CN adsorbed on RhAl(110) exposing both Al and Rh atoms by r2SCAN+rVV10//rev-vdW-DF2 (remark: the same calculation in rev-vdW-DF2 missed its lab check) => formation energy w.r.t. CH<sub>4</sub>(g) + NH<sub>3</sub>(g) + H<sub>2</sub>(g) 2.41 eV
N_O in low-density a-InGaZnO<sub>4</sub> (5.53 g/cm³), at an O site originally bonded to Zn at 2.07 Å, In at 2.09 Å, In at 2.15 Å, Zn at 2.17 Å, Fermi level at the conduction band minimum, against ½N2 and ½O2 by DD-PBE0 (remark: a learned potential made the glass; not checked against measurements, and a related check on crystals missed; a single hole may be bound too weakly; one site in one model) => energy required to form the defect in charge state 0 4.51 eV